Holes in Pd2La2O5 (P42/m, tetragonal) was studied in HSE06 + SOC (remark: The holes are so heavy that they may hop rather than move in bands, which the calculation assumes), where its thermopower at 900 K for a doping level of 1e+18 cm⁻³ equals 820 μV/K, its thermopower at 900 K for a doping level of 1e+19 cm⁻³ equals 622 μV/K, its thermopower at 900 K for a doping level of 1e+20 cm⁻³ equals 424 μV/K and its thermopower at 900 K for a doping level of 1e+21 cm⁻³ equals 227 μV/K.
Holes in Rb2B12H12 (Fm-3) was studied in HSE06 + SOC (remark: The holes are so heavy that they may hop rather than move in bands, which the calculation assumes), where its thermopower at 900 K for a doping level of 1e+18 cm⁻³ equals 1005 μV/K, its thermopower at 900 K for a doping level of 1e+19 cm⁻³ equals 807 μV/K, its thermopower at 900 K for a doping level of 1e+20 cm⁻³ equals 608 μV/K and its thermopower at 900 K for a doping level of 1e+21 cm⁻³ equals 410 μV/K.
Holes in Ba3Lu2O6 (I4/mmm) was studied in HSE06 + SOC, where its thermopower at 900 K for a doping level of 1e+18 cm⁻³ equals 840 μV/K, its thermopower at 900 K for a doping level of 1e+19 cm⁻³ equals 642 μV/K, its thermopower at 900 K for a doping level of 1e+20 cm⁻³ equals 444 μV/K and its thermopower at 900 K for a doping level of 1e+21 cm⁻³ equals 250 μV/K.
Holes in C12H10Br4Hg2N4 (P-1, triclinic) was studied in HSE06 + SOC, where its thermopower at 900 K for a doping level of 1e+18 cm⁻³ equals 784 μV/K, its thermopower at 900 K for a doping level of 1e+19 cm⁻³ equals 585 μV/K, its thermopower at 900 K for a doping level of 1e+20 cm⁻³ equals 387 μV/K and its thermopower at 900 K for a doping level of 1e+21 cm⁻³ equals 190 μV/K.